First-principles data

Calculations on lutetium tantalate (LuTaO4) [P21] with DFT-r2SCAN yield a calculated band-gap energy of 3.69 eV.
Calculations on LiSi2P3 [Cc] with GW (G0W0@r²SCAN) yield a calculated band-gap energy of 1.66 eV.
Calculations on PdCo2CaO6 [C2/m] with DFT-r2SCAN yield a calculated band-gap energy of 1.40 eV.
With DFT-HSE06, we obtain for Si4OCl4 [Amm2] a calculated band-gap energy of 1.98 eV.
With DD-r²SCANH with spin-orbit coupling, we obtain for AlNaSeS [Cc] a calculated band-gap energy of 5.13 eV.
Calculations on CuYOS [Cmme] with DFT-HSE06 yield a calculated band-gap energy of 2.14 eV.
With DFT-HSE06, we obtain for CaBaTe2 [R-3m] a calculated band-gap energy of 2.15 eV.
With DFT-HSE06, we obtain for WLiO3F [C2/m] a calculated band-gap energy of 5.48 eV.
In the lab, WO3 (P21/c) shows a band gap of 2.7 eV (indirect). With DFT-r2SCAN, we obtain for tungsten trioxide (WO3) [Cc] a calculated band-gap energy of 3.29 eV.
Calculations on Ba2AgPI2 [P63/mmc] with DFT-HSE06 yield a calculated band-gap energy of 1.78 eV.
Calculations on K2RuONI5 [Pnma] with DFT-HSE06 yield a calculated band-gap energy of 2.22 eV.
Calculations on Be2CaP2 [P-3m1] with DFT-HSE06 yield a calculated band-gap energy of 1.37 eV.
Calculations on potassium nitrate (KNO3) [C2/c] with DFT-HSE06 yield a calculated band-gap energy of 5.16 eV.
With DFT-r2SCAN, we obtain for K3VO4 [P213] a calculated band-gap energy of 4.49 eV.
Calculations on CsHgScSe3 [Cmcm] with r²SCAN+rVV10 yield a calculated band-gap energy of 1.74 eV.
With DFT-HSE06, we obtain for Zr2N2Se [P63/mmc] a calculated band-gap energy of 1.15 eV.